Calculated properties

a dielectric-dependent hybrid+SOC run on SrHfO₃/BaₓPb₁₋ₓHfO₃ (x = 0.5) heterostructure grown on BaSnO₃(001) (remark: this method failed a lab check: barrier for electrons) finished: electron barrier from SrHfO₃ into Ba₀.₅Pb₀.₅HfO₃ = -0.876 eV
HSE06+SOC run on InₓAl₁₋ₓP (x = 0.25)/InₓGa₁₋ₓP (x = 0.125) heterostructure grown on GaP(001) finished: electron barrier from In₀.₂₅Al₀.₇₅P into In₀.₁₂₅Ga₀.₈₇₅P = 0.433 eV, hole barrier from In₀.₂₅Al₀.₇₅P into In₀.₁₂₅Ga₀.₈₇₅P = -0.344 eV, calculated band gap Eg of In₀.₂₅Al₀.₇₅P = 2.02 eV, calculated band gap Eg of In₀.₁₂₅Ga₀.₈₇₅P = 2.11 eV
HSE06+SOC run on ZnSe/Si₁₋ₓGeₓ (x = 0.875) heterostructure grown on Ge(110) (remark: this method failed a lab check: barrier for electrons) finished: electron barrier from ZnSe into Si₀.₁₂₅Ge₀.₈₇₅ = -0.0613 eV
HSE06+SOC run on ZnₓCd₁₋ₓSe (x = 0.1875)/Cd₀.₉₃₇₅Mg₀.₀₆₂₅S₀.₈₇₅Se₀.₁₂₅ heterostructure grown on InP(001) finished: electron barrier from Zn₀.₁₈₇₅Cd₀.₈₁₂₅Se into Cd₀.₉₃₇₅Mg₀.₀₆₂₅S₀.₈₇₅Se₀.₁₂₅ = 0.0790 eV, hole barrier from Zn₀.₁₈₇₅Cd₀.₈₁₂₅Se into Cd₀.₉₃₇₅Mg₀.₀₆₂₅S₀.₈₇₅Se₀.₁₂₅ = 0.544 eV, calculated band gap Eg of Zn₀.₁₈₇₅Cd₀.₈₁₂₅Se = 1.46 eV, calculated band gap Eg of Cd₀.₉₃₇₅Mg₀.₀₆₂₅S₀.₈₇₅Se₀.₁₂₅ = 2.08 eV